First-principles data

the Σ3 (110)/(114)[1-10] asymmetric tilt grain boundary in rock-salt ZrN | r2SCAN | distance from the center of the largest interstitial hole to the nearest nucleus: 2.21 Å
In-Zn-O in the amorphous phase (In:Zn at. ratio 1:2), Zn atom (bonded to 4 O at 1.95 to 1.99 Å), pristine structure from quench run 2 | HSE06 on r²SCAN geometries (remark: such values missed their lab check; a learned potential made the glass) | ⁶⁷Zn C_Q: 9.5 MHz
AlN(0001) with H2O on one quarter of the topmost Al atoms and OH on all the others, band of the O-H stretch of hydrogen-bonded OH2 bonded to Al (the 4th highest in wavenumber of 6 such; one mode per cell), lateral cell size 1.0 nm² | rev-vdW-DF2 (remark: the slab has an unscreened polarization field) | mean internuclear distance r of the bonds taking part in the stretch: 1.034 Å
tetragonal KNbO3(001) thin film (space group P4mm) with palladium (001) top and bottom electrodes shorted together, 17 cation planes thick, ending in KO, fcc Pd strained to fit the film, abrupt single-domain model | LDA on r²SCAN+rVV10 geometries (remark: not checked against measurements; a band edge may be pinned at the Fermi level) | out-of-plane electric field in the film (negative when opposite to the polarization): -2.1 MV/cm
vitreous Ta2O5, one He atom, passing through a ring of 5 Ta and 5 O at one periodic cell's bottleneck, centred 1.8 Å from the nearest atom of the undisturbed structure, closest contact 2.06 Å between He of the gas and O of the glass | r²SCAN on r²SCAN+rVV10 geometries (remark: not checked against measurements; a learned potential made the glass; the barrier is only a lower bound for its path) | activation energy for permeation, from the gas phase to the top of the easiest path through the glass: 1.16 eV | ETS − E_min for diffusion (TS: highest point of the easiest path through the glass, min: lowest-energy site): 1.06 eV
scandium trialuminide (space group Pm-3m, #221), freestanding 1.02-nm-thick (100)-oriented thin film, thickness 5 atomic layers, two Al-terminated surfaces, T = 300 K, I ∥ [010] | r2SCAN (remark: not checked against measurements) | Sharvin conductance per unit width: 7.04 G₀/nm | Sharvin conductance per unit area: 0.534 ×10¹⁵ S/m² | area-normalized ballistic conductance relative to bulk: 0.920 | σ/σ_bulk (same constant τ): 0.841
zinc-blende gallium(III) arsenide (space group F-43m, #216), lanthanum hopping between interstitial positions, path: the lowest for long-range travel, charge +3 | r2SCAN | migration barrier Em: 1.26 eV
Σ9 (552)/(-1-12)[1-10] asymmetric tilt grain boundary in CsCl-type IrAl | PBEsol (remark: not checked against measurements) | grain boundary formation energy: 1.602 J/m2
4H-carborundum, nearest-neighbor N_i–N_i pair, 4H polytype, charge -1, spin 1/2, about C1 symmetry, nucleus: C with 4 Si at 1.82 to 1.94 Å, 2.36 Å from the atom with the most spin | DD-PBE0 on HSE06 geometries (remark: this charge is never the stable one) | isotropic HFCC for ¹³C: 47.5 MHz | dipolar ¹³C hyperfine coupling constant T (A∥ = a_iso + 2T): 6.16 MHz | Voronoi spin population of the atom: 0.060 electrons
vitreous HfAl2O5, reaction Hf-O + H2O → Hf-OH + H-O of one molecule with one Hf-O bond, one representative bond of length 2.23 Å between the attacked Hf (bound to 5 O) and the departing O (bound to 1 Al and 2 Hf, at 100° and 140° to the bond) | PBE0-D3(BJ) on r²SCAN+rVV10 geometries (remark: the same calculation in r2SCAN+rVV10 missed its lab check on reaction energies; a learned potential made the glass; other bonds change too; the search is unsure in glasses with a metal; the molecule falls apart with no barrier) | product-state energy with the free molecule plus empty glass as the zero of energy (negative = more stable): 0.20 eV
splitting of a C6 chain into CCCC and C2 (all adsorbed) on the silicon-terminated (111) face of NiSi2, chain-C6: a chain of bare carbon atoms | rev-vdW-DF2 (remark: this method missed its lab check; the surface itself rearranges) | activation energy (Ea) relative to the adsorbed reactant state: 1.82 eV
loss of I⁻ from FeI(CO)3 on gas-phase electron attachment to leave neutral Fe(CO)3 | ωB97M-V//ωB97X-D3(BJ) (remark: not checked against measurements; a ground state's spin is unsure) | thermochemical onset at 0 K: -0.43 eV